DFT results

- 4H-SiC in P63mc, P on C's site next to P on Si's site, in its lowest form at each charge: DFT-HSE06 (remark: the pair may not be bound; not checked against measurements) change in formation energy at a hydrostatic volume change of -1.5% (charge +2, Fermi level at the valence band top) 204 meV, change in formation energy at a hydrostatic volume change of +1.5% (charge +2, Fermi level at the valence band top) -199 meV, change in formation energy at -2% biaxial strain in the (001) plane (charge +2, Fermi level at the valence band top) 664 meV, change in formation energy at +2% biaxial strain in the (001) plane (charge +2, Fermi level at the valence band top) -290 meV, change in formation energy at -1% strain under uniaxial stress along [100] in the most favourable orientation (charge +2, Fermi level at the valence band top) 227 meV, change in formation energy at +1% strain under uniaxial stress along [100] in the most favourable orientation (charge +2, Fermi level at the valence band top) -27 meV